Simulation summary

| Compound | Case | Functional | Remark | Net Ru growth per cycle (300 °C) [atoms/nm²] |
|---|---|---|---|---|
| thermal ALD of Ru on Ru(0001) from RuCl4, then SiH4 | doses: 10 Pa for 2 s then 100 Pa for 10 s, with 5 s purges | a mean-field microkinetic model on r2SCAN+rVV10//rev-vdW-DF2 (worse than guessing on published processes) | this model missed its lab check; some by-products' volatility is assumed; the precursor may be bound too weakly, as this method favours another spin; self-limited growth | 9.1 |